With PBEsol (on a learned potential's structures, which DFT didn't relax again where its forces were small, with any size correction from that potential's own relaxations), we obtain for Ba2YTaO6 (I4/m) (ion: Cu, by: interstitial, directions: 1) a Cu interstitial migration energy Em of 1.28 eV.